Calculated properties

In2PAs (P-4m2), under biaxial strain of +2.25% in the (001) plane, other dimensions fixed
functional: GGA-PBEsol
mean distance to the nearest neighbour: 2.611 Å
shortest distance from P to its first shell of neighbours: 2.597 Å
longest distance from P to its first shell of neighbours: 2.597 Å

LaTi2BiO6 (R32), under biaxial strain of +1.6% in the (0001) plane, other dimensions fixed
functional: r²SCAN
mean distance to the nearest neighbour: 2.116 Å
shortest distance from La to its first shell of neighbours: 2.455 Å
longest distance from La to its first shell of neighbours: 2.779 Å